Simulation summary

We ran DFT-PBE on a (0001) slab of CNZr3 (approx. thickness 10 Å, B instead of the outermost C) and found that its D(E) averaged from about 0.2 eV below to about 0.2 eV above EF is 0.755 states/eV per atom.